Q: What does GGA-PBE give for monoclinic Sc$_{2}$AlBN$_{4}$ (Cm)?
A: The average distance from the Sc site to its 4 nearest neighbors is 2.128 Å.

Task: estimate the GGA-PBE result for monoclinic YScAlN$_{3}$ (P2$_{1}$).
Answer: average distance from the Sc site to its 4 nearest neighbors 2.124 Å

Q: What does GGA-PBEsol give for monoclinic ScGa$_{2}$Al$_{3}$N$_{6}$ (Cm)?
A: The average distance from the Sc site to its 4 nearest neighbors is 2.090 Å.

Task: estimate the GGA-PBEsol result for YGaScN3 (Cm).
Answer: average distance from the Sc site to its 4 nearest neighbors 2.074 Å

Q: What does GGA-PBEsol give for monoclinic ScGaAl$_{2}$O$_{6}$ (Cm)?
A: The average distance from the Sc site to its 4 nearest neighbors is 1.988 Å.

Task: estimate the GGA-PBEsol result for tetragonal CuScO$_{2}$ (P4/mmm) (remark: doubtful).
Answer: average distance from the Sc site to its 4 nearest neighbors 2.370 Å

Q: What does LDA give for ScTaO4 (P-4m2) (on the lattice of AlTaO4)?
A: The average distance from the Sc site to its 4 nearest neighbors is 2.015 Å.